Calculated properties

Within RPBE, Cu at the Σ11 (113)[1-10] symmetric tilt grain boundary in fcc Ir (1.17 solute atoms per nm²) (remark: the same calculation in r2SCAN missed its lab check) is found to have a segregation energy at the most favorable segregation site, referenced to the lowest-energy bulk Ir site (negative means segregation is favorable) of -0.21 eV.